We ran HSE12s on W2SeTe3 (P21/m) and found that its computed electronic band gap is 1.15 eV.
We ran DFT-HSE06 on In2SnO5 (001) (Cmcm) (10.5 Å slab) and found that its computed electronic band gap is 3.03 eV.
When NbO (110) (Pm-3m) (3.9 Å slab) is calculated with optB88-vdW, the computed electronic band gap is 0.00 eV. In the lab, bulk NbO (NaCl type, Pm-3m) shows a band gap of 0 eV (a metal, no gap).
When Co4PdPt2Mn2 (C2/m) is calculated with DFT-HSE06, the computed electronic band gap is 0.00 eV.
We ran DFT-HSE06 on TaMnGe (10-10) (P-62m) (22.2 Å slab) and found that its computed electronic band gap is 0.00 eV.
We ran DFT-HSE06 on Nb3Au2 (I4/mmm) and found that its computed electronic band gap is 0.00 eV.
We ran HSEsol on Sc4Rh2NiGa (10-10) (R-3m) (6.5 Å slab) and found that its computed electronic band gap is 0.00 eV.
When Ga2AlSb3 (Cmc21) is calculated with TASK, the computed electronic band gap is 1.19 eV.
We ran vdW-DF on NiIrCu12 (P-1) and found that its computed electronic band gap is 0.00 eV.
When Sr2AgGa (Amm2) is calculated with DFT-HSE06, the computed electronic band gap is 0.00 eV.
When NaCu3ZrTe2S2 (Cmm2) is calculated with mBJ, the computed electronic band gap is 1.70 eV.
When the (100) surface of CdSeO4 (Pmn21) (9.9 Å film) is calculated with HSE06@PBE, the computed electronic band gap is 4.02 eV.
We ran r2SCAN+rVV10 on Ta2Nb2Ru (I4/mmm) and found that its computed electronic band gap is 0.00 eV.
We ran EV93 on Zr3GeO (100) (Cmcm) (3.5 Å slab) and found that its computed electronic band gap is 0.00 eV.
When the (010) surface of CoCu2Al (C2/m) (5.4 Å film) is calculated with DFT-HSE06, the computed electronic band gap is 0.00 eV.
We ran DFT-PBEsol on a (110) film of ScSbSe (thickness ≈ 11 Å, indices referred to the ordered cell) and found that its computed electronic band gap is 0.00 eV.
We ran r2SCAN+D3(BJ)-ATM on BaGaAl (11-20) (P-6m2) (8.9 Å slab) and found that its computed electronic band gap is 0.00 eV.
When MgPd6Zn5 (010) (Cmmm) (18.4 Å slab) is calculated with DFT-HSE06, the computed electronic band gap is 0.00 eV.
We ran DFT (LDA) on the (110) surface of TiCrIrZn (F-43m) (8.5 Å film) and found that its computed electronic band gap is 0.00 eV.
When Hf2PdNi3Al2 (11-20) (P3m1) (10.2 Å slab) is calculated with MS-B86bl, the computed electronic band gap is 0.00 eV.
We ran DFT-HSE06 on TaRh4Al5 (110) (P4/mmm) (6.2 Å slab) and found that its computed electronic band gap is 0.00 eV.
We ran DFT-PBEsol on Ag3Cd2BiO6 (010) (C2/m) (10.1 Å slab) and found that its computed electronic band gap is 0.00 eV.
We ran DFT-HSE06 on Ti7Nb3 (110) (C2/m) (13.0 Å slab) and found that its computed electronic band gap is 0.00 eV. Measurements on bulk Ti7Nb3 (phase not stated) find a band gap of 0 eV (a metal, no gap).
We ran PBEsol+D3 on CsZnAs (11-20) (P-6m2) (8.4 Å slab) and found that its computed electronic band gap is 1.28 eV.